We ran r2SCAN ΔSCF on r2SCAN+rVV10 geometries on a surface W atom (bonded to H and 10 W; level with the adsorbate-free surface's top heavy atom; one of 2 alike) beside reacted PhSH (split into C6H5S (on W) and H (on W)) on clean W(110) surface (0.88 nm⁻² coverage) (remark: its lab check passed, but had no case like this; other products may be lower) and found that its W 4f7/2 binding energy (referenced to the Fermi level, calibrated to one measured line) is 31.16 eV, its W 4f7/2 binding energy shift relative to the substrate peak is -0.23 eV, its initial-state contribution to the substrate-referenced tungsten 4f7/2 binding-energy shift is -0.11 eV and its screening component of the substrate-referenced tungsten 4f7/2 binding-energy shift is -0.12 eV.